First-principles data

HSE gives a defect pair of boron substituting for silicon and gallium substituting for silicon in α-quartz silica (charge -1, spin 1/2, about C1 symmetry, nucleus: O with 1 B at 1.44 Å and 1 Si at 1.60 Å, 2.31 Å from the atom with the most spin) a smallest-magnitude principal value of the ¹⁷O hyperfine tensor of 7.93 MHz, an intermediate-magnitude principal value of the ¹⁷O hyperfine tensor of 8.42 MHz, a ¹⁷O A-tensor eigenvalue of largest magnitude of -27.3 MHz and a core contribution to the ¹⁷O Fermi contact term of 9.65 MHz.

HSE gives a defect pair of a vacant hafnium site and a vacant oxygen site in hafnium oxide (HfO2) (Pca21, orthorhombic) (charge -1, spin 1/2, on the O site with 3 Hf at a mean 2.10 Å, about C1 symmetry, nucleus: O with 3 Hf at 2.09 to 2.10 Å, 2.71 Å from the atom with the most spin) (remark: this charge is never the stable one; the electron may be partly the host's own) a smallest-magnitude principal value of the ¹⁷O hyperfine tensor of -1.59 MHz, an intermediate-magnitude principal value of the ¹⁷O hyperfine tensor of -1.85 MHz, a ¹⁷O A-tensor eigenvalue of largest magnitude of -12.5 MHz and a core contribution to the ¹⁷O Fermi contact term of 2.81 MHz.

HSE gives a defect pair of germanium substituting for aluminum and a vacant oxygen site in α-alumina (charge -2, spin 1/2, about C1 symmetry, nucleus: O with 4 Al at 1.84 to 2.19 Å, 3.3 Å from the atom with the most spin) a smallest-magnitude principal value of the ¹⁷O hyperfine tensor of -38.2 MHz, an intermediate-magnitude principal value of the ¹⁷O hyperfine tensor of -38.3 MHz, a ¹⁷O A-tensor eigenvalue of largest magnitude of -51.6 MHz and a core contribution to the ¹⁷O Fermi contact term of 2.85 MHz.